According to r2SCAN meta-GGA, Zn diffusing along the (11-22)[1-100] STGB of hcp Ru (remark: this method missed its lab check) has a segregation energy relative to the most stable site in bulk Ru (negative = favourable) of -0.35 eV.